{"compound": "EuSiN2", "space_group": "P2_1/c, no. 14", "method": "PBE", "energy of formation [eV/atom]": -1.14}
{"compound": "pyrolusite (MnO2)", "method": "r2SCAN+U+rVV10", "energy of formation [eV/atom]": -1.85, "observed": "formation enthalpy -520 kJ/mol (β, 298.15 K)"}
{"compound": "Na2HfTeO6", "space_group": "R-3, no. 148", "method": "r2SCAN+rVV10", "energy of formation [eV/atom]": -2.32}
{"compound": "K3Te7", "space_group": "Cmmm, no. 65", "method": "r2SCAN", "energy of formation [eV/atom]": -0.60}
{"compound": "CuMn2F6", "space_group": "P2_1/c, no. 14", "method": "r2SCAN+U", "energy of formation [eV/atom]": -2.56}
{"compound": "TlCuMnS2", "space_group": "I-4m2, no. 119", "method": "r2SCAN", "energy of formation [eV/atom]": -0.68}
{"compound": "Hf5Sn2S12", "space_group": "C2/m", "method": "PBE", "energy of formation [eV/atom]": -1.30}
{"compound": "HfTaTe", "space_group": "P4/nmm, no. 129", "method": "PBE", "energy of formation [eV/atom]": -0.44}
{"compound": "LiMg2GaS4", "space_group": "I-4, no. 82", "method": "HSEsol", "energy of formation [eV/atom]": -1.36}
{"compound": "Cs2O3(ClO4)", "space_group": "Amm2", "method": "r2SCAN", "energy of formation [eV/atom]": -0.71}
{"compound": "NbWOsB", "space_group": "Cmc2_1, no. 36", "method": "r2SCAN", "energy of formation [eV/atom]": -0.34}
{"compound": "RbBi2AuO4", "space_group": "C2, no. 5", "method": "HSE06", "energy of formation [eV/atom]": -0.94}
{"compound": "Ru2Se3Br", "space_group": "R-3, no. 148", "method": "r2SCAN", "energy of formation [eV/atom]": -0.36}
{"compound": "MnPuF6", "space_group": "Cmcm, no. 63", "method": "r2SCAN+U", "energy of formation [eV/atom]": -3.47}
{"compound": "LaNi2B2", "space_group": "I4/mmm", "system": "no spin", "method": "r2SCAN", "energy of formation [eV/atom]": -0.40}
{"compound": "Ba2Sr2Fe4O9", "space_group": "P4/mmm", "method": "r2SCAN", "energy of formation [eV/atom]": -2.28}